Simulation summary

HISS run on NiCuAl3 (R3m), (11-20) surface, 4.2 Å film finished: calculated E_gap = 0.00 eV
r2SCAN+D3(BJ) run on nickel palladium fluoride (NiPdF₁₀) (P1̄, no. 2) finished: calculated E_gap = 0.00 eV
DFT-HSE06 run on NbPtSi (Pnma), (001) surface, 11.0 Å film finished: calculated E_gap = 0.00 eV
PBEsol+D3(BJ) run on silver tin telluride (Ag₂SnTe₃) (Fdd2, no. 43), (010) surface plane, 6.8 Å thin film finished: calculated E_gap = 0.00 eV; vs measured: bulk Ag2SnTe3 (phase not stated): band gap 0.08 eV (thermal gap, transport)
DFT-r2SCAN run on rhodium nickel telluride (RhNi₂Te₆) (P3̄1m, no. 162) finished: calculated E_gap = 0.00 eV
DFT-HSE06 run on BrCl₄Na₅ (C2/m, no. 12) finished: calculated E_gap = 5.77 eV
r2SCAN+rVV10 run on Zr2AlN (R-3m) finished: calculated E_gap = 0.00 eV
DFT-HSE06 run on Ta3VN4 (P-6m2), (11-20) surface, 4.3 Å film finished: calculated E_gap = 0.00 eV